First-principles data

bare tetragonal SrTiO3(001), SrO-ended, ordered monolayer of the phosphonic acid C10H6F17O3P (R-PO(OH)2 → RPO3H* + H*, R = 1H,1H,2H,2H-perfluorodecyl, H* on a surface anion)
functional: rev-vdW-DF2
remark: not checked against measurements; a small difference, which magnifies errors; at one density or more, protons moved, so the layer isn't quite the equation's product; at one density or more, includes a rearrangement of the surface
reaction energy per added molecule (on going from 1.65 to 2.20 per nm², negative if favourable): -4.2 eV
reaction energy per added molecule (on going from 2.20 to 3.30 per nm², negative if favourable): -2.9 eV

OsAl (Pm3̄m, #221), atomic site-swapping disorder, long-range order parameter 0.00, where 1 is ordered and 0 random, begun with parallel moments
functional: PBEsol
remark: the lattice partly rebuilt itself on relaxing; a cell changed shape, which a film might not allow; relaxed without spin
mean size of an atom's magnetic moment: 0.00 μB
largest size of an atom's magnetic moment: 0.00 μB

amorphous In-Ga-Zn oxide (In:Ga:Zn = 1:2:1), O atom (neighbours Ga at 1.83 Å (which has 4 O), Ga at 1.87 Å (4 O), Zn at 1.93 Å (4 O)), defect-free, quenched sample 7
functional: r2SCAN ΔSCF
remark: not checked against measurements; a learned potential made the glass
core-level O 1s binding-energy shift (relative to its element's mean in the defect-free film): 0.91 eV

Ge-I, Oᵢ–S_Ge pair, at the measured lattice, charge +1, spin 1/2, about C1 symmetry, nucleus: Ge with 4 Ge at 2.44 to 2.45 Å, 6.08 Å from the atom with the most spin
functional: HSE06
net spin on the atom (in its Voronoi cell): 0.023 electrons
net s spin on the atom (in its PAW sphere): 0.005 electrons
net p spin on the atom (in its PAW sphere): 0.009 electrons

reaction AlH3(N(CH3)3)* → AlH2(N(CH3)3)* + H* on Mo(110) precovered with 2.3 (Cp) per nm², 1.75 nm² cell
functional: optB88-vdW//rev-vdW-DF2
remark: the same calculation in rev-vdW-DF2 missed its lab check on clean surfaces' barriers
energy of the transition state relative to the gas-phase reactant: -3.04 eV

TiN(001)/monoclinic HfO₂(010)/TiN(001) capacitor, Hf atom (bonded to 6 O at 1.97 to 2.48 Å and 1 N at 2.54 Å; bonded to the added O; 2.6 Å into the monoclinic HfO2(010) from the electrode's outer plane) at interstitial O (4.1 Å into the monoclinic HfO2(010) from the electrode's outer plane) in a stack
functional: r2SCAN ΔSCF
remark: atoms' shifts narrowly missed their lab check; one small model of the interface; the stack has a lower, rebuilt form; includes a wider rearrangement of the stack; atoms move off their sites; without the defect, a final state screened by an electron from the metal, up to 1 eV under the poorly screened one; a final state screened by an electron from the metal, up to 1 eV under the poorly screened one; the frozen core made Hf's shifts 21% too large in test molecules
core-level Hf 4f binding-energy shift (relative to the same atom without the defect): 0.60 eV

gaseous BBr, name: boron monobromide
functional: binary-encounter-Bethe (BEB) theory on Hartree-Fock orbitals with an ωB97M-V threshold
remark: this method missed its lab check
peak total electron-impact ionization cross section: 5.91 Å²

PdCl₂ bulk phase (Pnnm), etch reaction PdCl2(s) + HNMe2(g) → PdCl(NMe2)(g) + HCl(g)
functional: RPBE//r2SCAN+rVV10
remark: only r2SCAN+rVV10 has a lab check's verdict; another spin state is close in energy
overall reaction energy per atom removed: 1.62 eV

(101)-oriented alpha-cristobalite SiO₂ with a silanol number of 4.9 OH/nm2 (all single silanols), reaction O-H* + AlBr3 → O-AlBr2* + HBr (first ligand exchange), 1.63 nm² cell
functional: r2SCAN+rVV10
remark: this method missed its lab check on barriers; a lower path may exist
activation barrier (from the adsorbed state): 0.63 eV
transition-state energy (relative to the separated reactants): -1.07 eV
reverse barrier (from the adsorbed products): 0.58 eV

YAl₃N₄ (Cm, #8), Pd_Y defect, an ordered alloy
functional: DD-RSH-CAM
remark: less sure for a partly filled d or f shell
transition level above valence band (-1/-2): 3.40 eV
transition level below conduction band (-1/-2): 0.86 eV

oxygen vacancy (V_O) in a-In₂O₃, 180-atom sample no. 6
functional: DD-PBE0 + transition-state theory with r2SCAN prefactors
remark: a learned potential made the glass; not checked against measurements; corrected for the glass's own relaxation
activation energy of the defect's diffusivity (charge +2, 100 to 400 °C): 1.28 eV
log10 of the diffusivity's Arrhenius prefactor in cm²/s (charge +2, 100 to 400 °C): 0.4

amorphous In-Ga-Zn oxide (In:Ga:Zn = 2:1:3), In atom (neighbours O at 2.10, 2.16, 2.16, 2.45 and 2.47 Å; H at 1.83 Å; nearest metal Zn at 3.03 Å; 1.83 Å from the defect) at an O vacancy holding two H (charge 0; as two H on metals; the missing O was bonded to 4 In; nearest metals In at 2.2 Å, In at 2.3 Å, In at 2.4 Å, In at 2.8 Å and Zn at 3.0 Å)
functional: r2SCAN
remark: not checked against measurements; a learned potential made the glass; with the core hole its sign may differ
initial-state In 1s binding-energy shift (relative to its element's mean in the defect-free film): 0.14 eV
initial-state In 1s binding-energy shift (relative to the same atom without the defect): 0.10 eV